Simulation summary

AgMgGaTe3 (Cm, monoclinic), (010) surface
functional: r2SCAN+rVV10
ionization potential: 5.40 eV

BaCaPd4Si4 (P4/nmm, tetragonal)
functional: r²SCAN
shear modulus: 32 GPa
Young's modulus: 83 GPa

ZnGeI4 (Cmcm, orthorhombic)
functional: HSE
theoretical band gap: 2.41 eV

lanthanum hafnium oxide pyrochlore, (110) surface
functional: r²SCAN
surface energy: 1.23 J/m2

ReCu3As2Se2 (Cmm2)
functional: r²SCAN
bulk modulus: 47 GPa

KScO2 (R-3m, rhombohedral)
functional: HSE
theoretical least direct gap: 5.90 eV
density: 3.53 g/cm³
energy above competing phases: -87 meV/atom
experimental value: density = 3.46 g/cm³ (α-NaFeO2 type, powder)

NaSnP (R3m, rhombohedral), (01-18) surface
functional: r2SCAN+rVV10
remark: may be polar
surface energy: 0.66 J/m2

CuBeTe2 (P-3m1, trigonal)
functional: optB86b-vdW
density: 5.69 g/cm³
energy above competing phases: 111 meV/atom
states at Fermi level: 0.65 per eV per atom

Mg4CoV3P16O48 (P-1)
functional: r2SCAN+U
volume: 12.0 Å³/atom

erbium dichloride (P6_3/mmc, hexagonal)
functional: r2SCAN+D4
barrier to sliding: 0.74 meV/Å²
barrier to sliding, at the harder gap if there are two: 0.74 meV/Å²

Lu2TaS6 (P-31m), (10-12) surface
functional: r2SCAN+D4
work function: 5.86 eV

CrV3MoO12 (C2)
functional: r2SCAN+U
remark: the magnetic order is undecided
largest atomic moment: 2.38 μB
magnetisation: 0.17 T
lead of parallel spins over the best other order: 0.0 meV per magnetic atom

Ca2Mo3O8 (P-1)
functional: r2SCAN+U
shear modulus: 48 GPa
Young's modulus: 129 GPa

Rh5Cu3Ga11 (R3m, rhombohedral)
functional: r²SCAN
density: 8.65 g/cm³
energy above competing phases: 23 meV/atom
cohesive energy: 4.14 eV/atom
states at Fermi level: 0.21 per eV per atom

Ba8Bi3AsSe2 (P1, triclinic)
functional: r²SCAN
formation energy: -1.54 eV/atom

elemental mercury (Fm-3m, cubic)
functional: r2SCAN+rVV10
formation energy: 0.01 eV/atom

manganese dioxide (Pbca, orthorhombic), element: O
functional: r²SCAN
mean screening shift of O 1s: 0.53 eV

KB2C4N (P-1, triclinic)
functional: r2SCAN+rVV10
bulk modulus: 92 GPa

Ni4Ta7VO24 (P1)
functional: r2SCAN+U
density: 7.99 g/cm³
energy above competing phases: 20 meV/atom

ordered Ba0.5Sr0.5Ge (Pmmn, orthorhombic)
functional: r²SCAN
formation energy: -0.72 eV/atom

LiBaTeI (P-3m1, trigonal)
functional: r2SCAN+rVV10
density: 4.30 g/cm³
energy above competing phases: 59 meV/atom
cohesive energy: 3.63 eV/atom

Cs4In3AlSi2P8 (I222)
functional: r2SCAN+rVV10
formation energy: -0.52 eV/atom

MgPt2Al2 (P-3m1, trigonal), (01-11) surface
functional: r²SCAN
surface energy: 1.19 J/m2

Zn11SnTe8Se4 (P1, triclinic)
functional: HSE
theoretical band gap: 1.89 eV